When Ti3Rh2In3 (P-62m) is calculated with anisotropic Eliashberg theory in PBEsol, the superconducting temperature by anisotropic Eliashberg theory is 0.0 K.

We ran r2SCAN+rVV10 on ZnAgTlTe2 (I-4m2) and found that its volume is 28 Å³/atom.

We ran r²SCAN on HoCuAsF (P4/nmm) (remark: 4f moments left out) and found that its net magnetic moment is 0.0 μB/atom.

We ran r²SCAN on Cu2TmLiO4 (P-1) (remark: 4f moments left out) and found that its net magnetic moment is 0.0 μB/atom.

We ran a calculation of effective masses (r2SCAN on HSE06's structure, without spin-orbit coupling) on Ga2MgN2 (P63/mmc) and found that its mean hole mass in r2SCAN is 0.50 mₑ, its density-of-states mass of the electrons is 1.03 mₑ, its electron mass in the lightest direction is 0.45 mₑ, its electron mass in the heaviest direction is 0.49 mₑ, its electrons' distance to the next band at their edge is 0.95 eV and its density-of-states mass of the holes is 2.19 mₑ.

When barium iodate (Ba(IO3)2) (Cm) is calculated with HSE06, the calculated least direct gap is 4.50 eV.

We ran r²SCAN on Ba2SrNbO6H (P1) (gap: HSE06, wavelength: 1064, thickness: 500) and found that its calculated Kane energy of the transition across the least direct gap is 0.00 eV.

When Ni2TiNa (Fm-3m) is calculated with r²SCAN, the share of sunlight that a flat surface absorbs is 40 %, the plasmonic quality −ε1/ε2 at 350 nm is 0.83, the reflectance at 350 nm is 67 %, the transmittance of daylight through a film 10 nm thick is 23 %, the contrast of the reflectance between polarisations at 350 nm is 0 points and the ratio of the second-greatest to the greatest of the three principal plasma energies is 1.

We ran r2SCAN+rVV10 on potassium pentafluorotellurate (KTeF5) (Cm) and found that its density is 3.90 g/cm³, its energy above competing phases is 26 meV/atom and its cohesive energy is 3.71 eV/atom. When KTeF5 (Pbcm) is measured, the density is 3.547 g/cm³ (single crystal, 298 K, X-ray density).

When TcTaSr2O6 (Fm-3m) is calculated with r²SCAN, the volume is 13 Å³/atom.

When RbRhP (P4/nmm) is calculated with vdW-DF3-opt2, the net magnetic moment is 0.0 μB/atom.

When SrPF7 (P4/nmm) is calculated with r²SCAN, the formation energy is -3.3 eV/atom.